Computed values

We ran MACE-MPA-0 (machine-learned potential) on Ba2Cd2P2O [I4/mmm] and found that its volume is 25.0 Å³/atom. When ScPS [P4/nmm, No. 129] is calculated with DFT (LDA), the volume is 15.7 Å³/atom. When PtCaSiGe2 [I4mm, No. 107] is calculated with DFT-PBEsol, the volume is 18.8 Å³/atom. We ran AM05 on TaCu3S3Te [R3m, No. 160] and found that its volume is 21.5 Å³/atom. When In2La4CaSrN2 [I4/mmm, No. 139] (+3.6% uniaxial strain along [110]) is calculated with CHGNet 0.3.0 (machine-learned potential), the volume is 27.5 Å³/atom. When AlBN2 [P-4m2, No. 115] (at 10 GPa) is calculated with SevenNet-0+D3(BJ) (machine-learned potential), the volume is 7.7 Å³/atom. We ran PET-OMAD-S (machine-learned potential) on Ni2Si3 [P63/mmc, No. 194] and found that its volume is 12.7 Å³/atom. When BeK2Cs2As2 [R-3m, No. 166] is calculated with TM, the volume is 37.9 Å³/atom. We ran DFT-HSE06 on CdPb3STe3 [Amm2, No. 38] and found that its volume is 33.1 Å³/atom. We ran optB88-vdW on GaNi2Ag [P4/mmm, No. 123] and found that its volume is 13.4 Å³/atom. When Ca2PtAuP2 [P-6m2] (+4.5% biaxial strain in the (001) plane) is calculated with SevenNet-0 (machine-learned potential), the volume is 21.7 Å³/atom. When ZnSr [R-3m, No. 166] is calculated with BEEF-vdW, the volume is 35.4 Å³/atom.